First-principles data

- a-SiO_x with x = 1.5 (simulation cell: Si44O66), reaction Si-Si + H2 → Si-H + H-Si of one molecule with one Si-Si bond, at one 2.36 Å bond picked for a low transition state and for a low product, with the attacked Si bonded to 2 O and 2 Si, and the leaving Si to 2 O and 2 Si at angles of 100°, 101° and 108° to the bond, in the product: r²SCAN+rVV10 (remark: the glass is a bond-switching model) distance of the leaving Si from the Si under attack 3.59 Å, distance between the attacked Si and the attacking H of the molecule 1.48 Å, interatomic distance between the reacting molecule's attacking H and the migrating H 3.92 Å, r(leaving Si···transferred H) 1.49 Å